Computed values

compound, space group, case, theory, remark, result
gas-phase dissociative electron attachment e⁻ + Zr(vinyl)(NMe2)3 → Zr(NMe2)3 + C2H3⁻, -, -, ωB97M-V//ωB97X-D3(BJ), not checked against measurements, 0 K thermochemical threshold energy 2.91 eV
"substitutionally doped TiO2 (α-PbO2 prototype, 16 formula units) with Zn occupying 1 of the Ti sites and F occupying 2 of the O sites", -, "lowest-energy configuration found, zero stress", HSE06 on r²SCAN+rVV10 geometries, the same calculation in r2SCAN+rVV10 missed its lab check; these methods wrongly put other TiO2 phases below rutile; the α-PbO2-type cell's phonons weren't tested, energy with the rutile phase taken as zero 5.0 meV per formula unit
gas-phase formation of TaBr2I3 and HBr from TaBr3I2 and HI by protonolysis, -, -, transition-state theory with Eckart tunneling on ωB97M-V//ωB97X-D3(BJ), this method missed its lab check on rates, log10 of the bimolecular rate constant in cm³/(molecule·s) at 100 °C (high-pressure limit) -18.6; log10 of the bimolecular rate constant in cm³/(molecule·s) at 200 °C (high-pressure limit) -17.6; log10 of the bimolecular rate constant in cm³/(molecule·s) at 300 °C (high-pressure limit) -16.9; log10 of the bimolecular rate constant in cm³/(molecule·s) at 400 °C (high-pressure limit) -16.4
wurtzite GaN, P63mc, "Fe on Ga's site next to Mg on Ga's site, charge 0, Cs symmetry, local vibrational mode: the highest of 3, mainly a stretch of N-Mg, in a phonon gap", HSE06 at r²SCAN's lattice, "its lab check passed, but had no case like this", mode frequency (harmonic) 459 cm-1
solid C16H41N3Si3 (SMILES CC(C)N=C(N(C(C)C)[Si](C)(C)C)N([Si](C)(C)C)[Si](C)(C)C), -, "molecular solid crystallizing in P-1, primitive cell containing 2 formula units", rev-vdW-DF2, "this method missed its lab check on differences between like compounds; probably too high, as the crystal has no thermal expansion or disorder", sublimation entropy ΔS_sub at 298 K and 1 bar 220 J/(mol K)
amorphous ternary oxide containing indium and gallium in a mole ratio of 1 to 1, -, "O atom (neighbours Ga at 1.96 Å (which has 5 O), Ga at 1.99 Å (4 O), In at 2.31 Å (6 O), In at 2.41 Å (7 O); 2.33 Å from the defect) at an O vacancy with one H 3.1 Å away (charge 0; as H on metal; the missing O was bonded to 1 In and 2 Ga; the metals nearest to the vacant site are Ga at 1.9 Å, Ga at 2.2 Å, In at 2.2 Å, Ga at 2.6 Å and Ga at 3.5 Å)", DFT (r2SCAN), a learned potential made the glass; it may ionize in a larger cell; this form is never the stable one in HSE06, spin-up minus spin-down s-electron count in the atomic PAW sphere 0.004 electrons; on-site p spin magnetisation within the PAW radius 0.046 electrons
zinc blende aluminium arsenide, -, "vacancy–carbon defect pair (VAs–CAs), charge 0, Cs symmetry, local vibrational mode: the 9th highest of 11 found about its light atoms, mostly of atoms other than the defect's C, in a phonon gap", DFT (r2SCAN), "its lab check passed, but had no case like this; the defect has a further local mode, which wasn't calculated", mode frequency (harmonic) 265 cm-1; ω_harm (¹²C → ¹³C at the defect's C) 264 cm-1
antiferrodistortive strontium titanium trioxide, -, "substitutional chromium on the titanium site (CrTi), total magnetic moment 2 μB for q = 0 and 3 μB for q = -1", hybrid DFT (HSE06), depends on the cell's size; may include a distortion of the host itself; such values missed their lab check, photoluminescence linewidth at 0 K for recombination of a conduction-band electron with the defect in charge state 0 0.61 eV